* Bi2Se (space group P-3m1), Te substituting for Se (6-fold site), 1 in 12: r2SCAN meta-GGA N(E) within ~0.4 eV of EF 0.564 states/eV per atom
* Ru3Sb (space group Pm-3m, No. 221): DFT (PBEsol) cell volume per atom 15 Å³ per atom
* AgCu (space group P3m1), (11-20) surface, 8.2 Å film: EAM (force field) surface energy 1.1 J/m^2
* Ti4N4SO (space group Cm), C substituting for N (site 1 of 2), 1 in 12: HSE06+D3(BJ) (remark: doubtful) computed widest band gap in the vicinity of the Fermi level 1.593 eV